DFT results

Task: estimate the HSE06 result for a (110)-oriented neptunium monotelluride surface (Fm3̄m) (4.3-Å-thick slab).
Answer: electronic density of states near the Fermi level (within about 0.2 eV) 0.219 states/eV per atom, DOS spin polarization near EF 97.45 % and maximum spin magnetic moment on a single atom 4.084 Bohr magnetons

Q: What does optB86b-vdW give for the (100) surface of Pd2NiAu3Sn6 (C2/m) (10.8 Å film)?
A: The electronic density of states near the Fermi level (within about 0.2 eV) is 0.514 states/eV per atom.

Q: What does PBEsol give for La₆AgGa (I4/mmm)?
A: The electronic density of states near the Fermi level (within about 0.2 eV) is 1.180 states/eV per atom, the Hill-averaged shear modulus GH is 18.87 GPa, the aggregate Young's modulus Y (VRH) is 48.30 GPa, the C11 is 61.91 GPa, the C12 is 24.10 GPa and the C13 is 31.14 GPa.

Task: estimate the r2SCAN+SOC result for Ag₂H₂F₅ (Immm).
Answer: electronic density of states near the Fermi level (within about 0.2 eV) 0.546 states/eV per atom

Q: What does r2SCAN give for the (100) surface of BaCaSb (P4/nmm) (12.3 Å film)?
A: The electronic density of states near the Fermi level (within about 0.2 eV) is 0.984 states/eV per atom.

Q: What does r2SCAN give for the (010) surface of MgCoAs (Pnma) (5.9 Å film)?
A: The electronic density of states near the Fermi level (within about 0.2 eV) is 0.863 states/eV per atom.

Q: What does PBEsol give for a film with its surfaces parallel to the (001) planes of Ba₂LaO₃ (~12 Å thick, indexed on the ordered crystal's axes, outermost Ba replaced by Ca)?
A: The electronic density of states near the Fermi level (within about 0.2 eV) is 0.358 states/eV per atom.

Q: What does r2SCAN give for a (010)-oriented CaLa₂Pt₂PdSn₃ surface (Amm2) (13.1-Å-thick slab)?
A: The electronic density of states near the Fermi level (within about 0.2 eV) is 0.430 states/eV per atom.

Task: estimate the HSE06 result for the (11-20) surface of HfZrAsP (P-3m1) (3.7 Å film).
Answer: electronic density of states near the Fermi level (within about 0.2 eV) 0.341 states/eV per atom

Q: What does PBEsol give for a (112̄0)-oriented SrPtZn surface (P6₃/mmc) (8.7-Å-thick slab) (remark: doubtful)?
A: The electronic density of states near the Fermi level (within about 0.2 eV) is 0.394 states/eV per atom.

Task: estimate the r2SCAN result for a (110) film of Ta2W (about 9 Å thick ({611} on the underlying cubic axes), with Mn for the outermost W).
Answer: electronic density of states near the Fermi level (within about 0.2 eV) 0.818 states/eV per atom, DOS spin polarization near EF 1.93 % and maximum spin magnetic moment on a single atom 3.968 Bohr magnetons

Task: estimate the LDA result for Zr3Fe2Cu (P4/mmm).
Answer: electronic density of states near the Fermi level (within about 0.2 eV) 0.782 states/eV per atom